DFT results

| Formula | Symmetry | Case | Method | Remark | Surface energy [J/m2] |
|---|---|---|---|---|---|
| CsKAl2O4 | Pbca | (102) facet | r2SCAN+rVV10 | - | 1.19 |
| Sr4TiTa3O12 | Im-3m | (100) facet | r2SCAN | - | 1.33 |
| Zn(OH)2·H2O | P1 | (010) surface | r2SCAN | - | 0.32 |
| MgSiTeO6 | P42nm | (210) surface | r2SCAN | may be polar | 1.49 |